compound  symmetry  case  theory  remark  result  expt.
Ca$_2$CoAg  P4/mmm  -  DFT (r2SCAN)  -  density of states within about 0.2 eV of the Fermi level 0.733 states/eV per atom; mean Fermi velocity 2.674 10⁵ m/s; spin polarisation near the Fermi level -63.63 %; largest spin moment on one atom 1.486 μB  -
Fe$_5$Co$_3$Pt$_2$  P4/mmm  -  DFT (r2SCAN)  -  density of states within about 0.2 eV of the Fermi level 0.479 states/eV per atom; spin polarisation near the Fermi level -46.74 %; largest spin moment on one atom 3.319 μB  -
LaMg$_2$Al$_3$  P6/mmm  in the unit cell of LaPd$_2$Al$_3$  DFT-PBEsol  -  density of states within about 0.2 eV of the Fermi level 0.417 states/eV per atom; shear modulus (Hill average) 67.77 GPa; Young's modulus (Hill average) 169.0 GPa; elastic constant C11 182.5 GPa; elastic constant C12 61.53 GPa; elastic constant C13 74.02 GPa  -
RuPd$_2$NiSi$_4$  Pm  under uniaxial strain of -1.2% in the [100] direction  DFT-PBE  -  density of states within about 0.2 eV of the Fermi level 0.287 states/eV per atom; energy relative to the unstrained cell 0.978 meV/atom; uniaxial stress, positive in tension -1.909 GPa  -
TiTaO$_4$  Cmmm  -  DFT (LDA)  -  density of states within about 0.2 eV of the Fermi level 0.593 states/eV per atom; largest spin moment on one atom 0.000 μB  -
InGaSbAs  P3m1  -  SCAN  -  density of states within about 0.2 eV of the Fermi level 0.108 states/eV per atom  -
AuCuSn$_2$  P-3m1  ε = +3.6% along [0001], all other strain components zero  PBEsol+SOC  -  density of states within about 0.2 eV of the Fermi level 0.337 states/eV per atom; mean Fermi velocity 10.93 10⁵ m/s  -
face-centered cubic molybdenum  -  -  rSCAN  -  density of states within about 0.2 eV of the Fermi level 1.189 states/eV per atom; mean Fermi velocity 5.664 10⁵ m/s  -
ReSSe  P6$_3$mc  -  DFT-PBE  -  density of states within about 0.2 eV of the Fermi level 0.719 states/eV per atom  -
GeS2  P42/mnm  on the lattice of SnS2  DFT-PBEsol  -  density of states within about 0.2 eV of the Fermi level 0.382 states/eV per atom  -
TiMoN$_2$  P6$_3$/mmc  biaxially strained by +1% in the (0001) plane  PBE+rVV10L  -  density of states within about 0.2 eV of the Fermi level 0.427 states/eV per atom  -
CoNi$_2$Ge$_6$  P-3m1  -  DFT (LDA)  -  density of states within about 0.2 eV of the Fermi level 0.384 states/eV per atom  -
1H-CaAlSi  -  under biaxial strain of +1.5% in the (0001) plane, other dimensions fixed  DFT (r2SCAN)  -  density of states within about 0.2 eV of the Fermi level 0.321 states/eV per atom; mean Fermi velocity 6.916 10⁵ m/s; energy relative to the unstrained cell 6.239 meV/atom; mean in-plane stress, positive in tension 3.044 GPa  -
η2-AlCu  C2/m  biaxially strained by -1.2% in the (001) plane  DFT (LDA)  -  density of states within about 0.2 eV of the Fermi level 0.196 states/eV per atom; energy relative to the unstrained cell 3.403 meV/atom; mean in-plane stress, positive in tension -3.301 GPa  -
tetragonal zirconium trialuminide  -  at 7.5 GPa  DFT (LDA)  -  density of states within about 0.2 eV of the Fermi level 0.252 states/eV per atom  -
HfNbSe$_4$  P2/m  -  DFT (LDA)  -  density of states within about 0.2 eV of the Fermi level 0.431 states/eV per atom  -
rock-salt NbC  Fm-3m  -2.4% biaxial strain in the (001) plane, other dimensions held  DFT (LDA)  -  density of states within about 0.2 eV of the Fermi level 0.338 states/eV per atom; mean Fermi velocity 8.534 10⁵ m/s; energy relative to the unstrained cell 37.30 meV/atom; mean in-plane stress, positive in tension -24.28 GPa  -
Sn$_2$GeSi  P3m1  -  DFT (LDA)  -  density of states within about 0.2 eV of the Fermi level 0.262 states/eV per atom  -
V$_2$SiGe  Pmmm  -  DFT (LDA)  -  density of states within about 0.2 eV of the Fermi level 0.682 states/eV per atom  -
manganese monotelluride  P6$_3$/mmc  under biaxial strain of +2.4% in the (0001) plane, other dimensions fixed  WC  -  density of states within about 0.2 eV of the Fermi level 1.290 states/eV per atom; mean Fermi velocity 2.194 10⁵ m/s; spin polarisation near the Fermi level -37.62 %; largest spin moment on one atom 2.370 μB  unstrained MnTe (NiAs type, P63/mmc): ordered moment 5 μB (for Mn)
ZrMoN$_2$  P-3m1  -  DFT-PBEsol  doubtful  density of states within about 0.2 eV of the Fermi level 0.322 states/eV per atom  -
bismuth oxytelluride  R-3m  -  r2SCAN+D4  -  density of states within about 0.2 eV of the Fermi level 0.138 states/eV per atom  -
Ta3Ge4Si2  C2  +0.75% shear strain between [010] and [001]  LAK  -  density of states within about 0.2 eV of the Fermi level 0.347 states/eV per atom  -
SiSn  R3m  under +3.6% shear between [1-100] and [11-20]  AM05  -  density of states within about 0.2 eV of the Fermi level 0.097 states/eV per atom  -